Calculated properties

crystal, system, method, remark, mean initial-state O 1s binding-energy shift (relative to the same atoms without the defect) [eV]
a-InGaZnO4 (cooling rate 3 K/ps), "12 O atoms (those within 4 Å of the defect) at interstitial H (charge -1; as H on metal; nearest metals In at 1.7 Å, Zn at 2.5 Å, Ga at 2.7 Å, Ga at 2.7 Å and Ga at 3.6 Å)", r²SCAN, "not checked against measurements; a learned potential made the glass; usually not the lowest form at this charge; includes a lasting rearrangement of the glass; without the cell's charged background, about 0.2 eV higher per unit of positive charge", -0.14